{"formula": "the reaction CH3C(CH)C(CH)CH3* → CH3C(C)C(CH)CH3* + H* on Al/Ru-terminated RuAl(110)", "xc": "r2SCAN+rVV10//rev-vdW-DF2", "remark": "not checked against measurements; the slab's lower magnetic state isn't used", "ΔrE for separately adsorbed species [eV]": -0.50}
{"formula": "uncovered (111) face of rhodium", "case": "band of the rock of CH2 bonded to C and two Rh (one mode per cell) at the reacting site before the step Et* + H* → C2H6 (earlier: C2H6 dissociates at a bond to H), 1.0 nm² supercell", "xc": "r2SCAN+rVV10", "band composition (share of the assigned motion) [%]": 77}
{"formula": "bare AlN(10-10) surface", "case": "surface Al atom (bonded to 3 N, and to Co of the adsorbate; 0.1 Å above the adsorbate-free surface's top heavy atom) beside reacted dicobalt hexacarbonyl tert-butylacetylene (rearranged), adsorbed at an areal density of 0.59/nm²", "xc": "PBEsol ΔSCF on r2SCAN+rVV10 geometries", "remark": "its lab check passed, but had no case like this; other products may be lower", "Al 2p3/2 relative binding energy (substrate line set to zero) [eV]": 0.99}
{"formula": "4H-SiC(0001) surface with 1 ML OH (one per outermost Si atom)", "case": "ordered monolayer of the aminosilane C15H36N2Si (O-H* + R-SiMe2(NMe2) → O-SiMe2R* + HNMe2, R = 11-aminoundecyl), coverage 2.44 molecules nm⁻², 1 per surface cell", "xc": "rev-vdW-DF2", "remark": "this kind of calculation missed its lab check; on the hexagonally stacked one of this polytype's two terraces; such tilts were far too large", "chain tilt angle from the surface normal [°]": 62}
{"formula": "bare GaAs(110)", "case": "Mo atom (bonded to 6 F, and to As of the surface) of intact adsorbed MoF6, coverage 0.74 per nm²", "xc": "PBEsol ΔSCF on r2SCAN+rVV10 geometries", "remark": "its lab check passed, but had no case like this; its calibration, in a metal, may not carry over; less sure, as electrons probably drifted into a level that the hole pulls down; functionals disagree widely; less sure for a transition metal in a compound", "Mo 3d5/2 binding energy (referenced to the vacuum level of the adsorbate-free surface, calibrated to one measured line) [eV]": 237.13}
{"formula": "hydroxylated wurtzite ZnO(0001) (5.6 bridging OH/nm²)", "case": "surface O atom (bonded to 2 H and Zn; donating an H bond to O; 0.7 Å above the adsorbate-free surface's top heavy atom) beside reacted SiH3(NiPr2) (split into C6H16NSi (on O) and H (on Zn)), adsorbed at an areal density of 0.92/nm²", "xc": "r2SCAN ΔSCF on r2SCAN+rVV10 geometries", "remark": "its lab check passed, but had no case like this; the slab has an unscreened polarization field; other products may be lower", "final-state term of ΔEB(O 1s) relative to the substrate peak [eV]": 1.66}
{"formula": "a bilayer of SnSSe (S-Sn-Se from the bottom) on SnSSe (Se-Sn-S from the bottom) in AcB CbA stacking", "case": "sites lettered from the bottom, anions in capitals", "xc": "optB86b-vdW", "remark": "not checked against measurements; sensitive to the choice of valence shells", "interlayer spacing d (between the facing atomic planes) [Å]": 3.010}
{"formula": "bare TiN(100) surface", "case": "Si atom (in I3Si; bonded to 3 I, and to Ti of the surface) of reacted SiI4 (split into I3Si (on Ti) and I (on Ti)), adsorbed at an areal density of 0.86/nm²", "xc": "PBEsol ΔSCF on r2SCAN+rVV10 geometries", "remark": "not checked against measurements; other products may be lower", "shift in Si 2p3/2 core ionisation energy (binding energy plus adsorbate-free surface work function) relative to silicon attached to 4 I in SiI4 gas [eV]": -4.73}